Simulation summary

| Compound | Space group | System | Method | Remark | Result |
|---|---|---|---|---|---|
| amorphous Al2O3 surface with an OH density of 7.2 nm⁻² | - | reaction AlMe3 → AlMe2* + Me* (AlMe3 = trimethylaluminium), cell footprint 1.11 nm² | ωB97M-V//r2SCAN+rVV10 | r2SCAN+rVV10 missed its lab check on barriers; includes a surface proton's move; one patch of a glass that a learned potential made; other bonds change too; the slab has a lower form | reaction barrier from the adsorbed state 0.61 eV |
| electron-impact fragmentation of As(OH)3 gas into the positive ion As(OH)2⁺ and the negative ion OH⁻ | - | - | CCSD(T)//ωB97X-D3(BJ) | not checked against measurements | reaction threshold energy from thermochemistry at 0 K 9.67 eV |
| C1 Si1 | P63mc, hexagonal | substitutional S on the C site at the (6,2) double Shockley stacking fault on the (0001) plane, 4H stacking, Zhdanov indices ordered towards the Si face, total charge 0 e | r2SCAN (VASP) | the charge may not stay on the guest | sulfur Bader net charge at the nearest site to the fault plane -1.6 e; minimum S–Si separation for the site nearest the fault plane 2.185 Å; off-center displacement of S at the site closest to the fault plane 0.00 Å; sulfur Bader net charge away from the fault (bulk-like site) -1.6 e; shortest nearest-neighbour distance d(S–Si) at a site remote from the fault 2.162 Å; off-site shift Δr(S) at a site remote from the fault 0.07 Å |
| amorphous SiO2 with 4.1 OH per nm² | - | C atom (in a molecule with no bond to the surface; bonded to 2 H and 2 C; 1.3 Å below the adsorbate-free surface's top heavy atom) of intact adsorbed BuSH, coverage 0.69 per nm² | PBEsol ΔSCF on r2SCAN+rVV10 geometries | not checked against measurements; one small patch, and a learned potential made the glass; the surface is metastable, as it has a lower form | core-level C 1s binding-energy shift (relative to C bonded to 2 H and 2 C in gaseous BuSH, 1.52 and 1.53 Å from its heavy neighbours) -0.90 eV |
| fluorine interstitial (F_i) in a-In-Ga-Zn-O with In:Ga:Zn = 1:3:2 | - | fluoride site at q = -1, bond lengths F–In 2.24 Å and F–Ga 2.26 Å, EF at the CBM, referenced to ½F2 | DD-PBE0 | a learned potential made the glass; not checked against measurements; one site in one model | defect formation energy, q = -1 -3.98 eV |
| reaction Si(OSiH3)(OH)2-OSiH3 + HF + CH3COOH (aq, Si-O cleavage, SiO2 cluster model) | - | associative mechanism, 3 additional explicit waters, preformed etchant complex at 1 mol/L | ωB97M-V/C-PCM//B3LYP-D4 | this method missed its lab check; in ωB97M-V/SMD it lies below a neighboring minimum, so is no barrier from that side | ΔG of TS2 vs. separated reactants (H transfer, 25 °C) 38.3 kJ mol⁻¹; ΔG(separated reactants → Si-O cleavage TS3) at 25 °C 34.3 kJ mol⁻¹ |
| the gas-phase dissociative electron attachment e⁻ + HfCpF → HfF⁻ + Cp | - | - | ωB97M-V//ωB97X-D3(BJ) | not checked against measurements; spin-contaminated | reaction threshold energy from thermochemistry at 0 K 4.28 eV |
| Na single atom + V_S(top) in free-standing 1H-WS2 monolayer | - | - | RPBE on r2SCAN+rVV10 geometries | the same calculation in r2SCAN+rVV10 missed its lab check | E_bind at the most favourable binding site, free-atom reference, positive when bound 1.63 eV; transition-state energy for penetration relative to the free atom 7.13 eV; lowest-energy-site energy with respect to an adatom on the pristine monolayer -1.22 eV; energy at the through-sheet saddle point with respect to an adatom on the defect-free sheet 7.54 eV |